Calculated properties

Mo4CoNb (Cmm2), at the lattice parameters of NbWMo4 by r2SCAN (remark: without LO-TO splitting) → highest phonon wavenumber at q = 0 (without LO–TO splitting) 237 cm^-1
MnTi3 (Immm), at 1.5 GPa by r2SCAN → lowest zone-centre optic mode frequency (negative when imaginary) 89.77 cm^-1
Ti3Ru4Ir (R-3m) by PET-MAD-S 1.6 (machine-learned potential) → polycrystalline shear modulus in the Voigt-Reuss-Hill approximation 57.78 GPa, Hill Young's modulus EH 158.0 GPa, C11 293.1 GPa, C12 183.4 GPa, C13 126.4 GPa, C33 327.3 GPa
chalcopyrite CdGeP2 (I-42d), -0.5% uniaxial strain along [001] by HSE06 → calculated VBM–CBM gap 1.67 eV [measured: unstrained CdGeP2 (I-42d): band gap 1.8 eV (0 K)]